First-principles data

[RPBE on rescaled rev-vdW-DF2 geometries] atomic Si on the Al-terminated Al3Ti(110) surface, 1.4 Si atoms/nm², most stable site (remark: the same calculation in rev-vdW-DF2 missed its lab check on pure metals; metastable, as a structure with a displaced host atom lies lower): ΔE_ads(Si) with respect to solid Si, exothermic negative = -0.04 eV
[rev-vdW-DF2//r2SCAN+rVV10] clean InN(11-20) surface, reaction GaH(g) → GaH* (adsorption of a growth species), 1.40 nm² simulation cell (remark: not checked against measurements): adsorption energy E_ads (negative if bound) = -2.51 eV
[RPBE//r2SCAN+rVV10] GaAs (001) (clean, c(4x4) beta reconstruction), reaction Sb2(g) → Sb2* (adsorption of a growth species), 1.28 nm² simulation cell (remark: not checked against measurements; a bond of the slab itself opens; includes a rearrangement of the surface): adsorption energy E_ads (negative if bound) = -0.82 eV
[r2SCAN+rVV10] H-covered GaN(000-1), reaction InCH3(g) → InCH3* (adsorption of a growth species), H on three top atoms in four, 1.05 nm² cell (remark: not checked against measurements): adsorption energy E_ads (negative if bound) = -1.29 eV
[RPBE//r2SCAN+rVV10] clean InSb(110) surface, reaction P2(g) → P2* (adsorption of a growth species), 1.80 nm² simulation cell (remark: not checked against measurements): adsorption energy E_ads (negative if bound) = -0.29 eV
[rev-vdW-DF2 on r2SCAN+rVV10 geometries] one Ar atom on free-standing monolayer 1H-MoS2 with a vacancy of one Mo and three of its S neighbours (cut from the upper face) (remark: r2SCAN+rVV10 missed its lab check on the few such cases measured; the defect has reconstructed, with an atom moved to another site): physisorption adsorption energy at the upper-surface minimum, negative if favorable = -0.108 eV, energy at the in-pore minimum relative to the free gas = -0.129 eV, adsorption energy (in its physisorption well on the way out below, negative if bound) = -0.140 eV
[HSE06-D3(BJ)//r2SCAN+rVV10] clean InAs(110), reaction GaCH3(g) → GaCH3* (adsorption of a growth species), 1.57 nm² cell (remark: not checked against measurements): adsorption energy E_ads (negative if bound) = -1.73 eV
[r2SCAN+rVV10] clean AlAs(001) in its c(4×4)-β reconstruction, reaction InCH3(g) → InCH3* (adsorption of a growth species), computational cell spanning 1.28 nm^2 (remark: not checked against measurements; a bond of the slab itself opens): adsorption energy (negative if bound) = -1.99 eV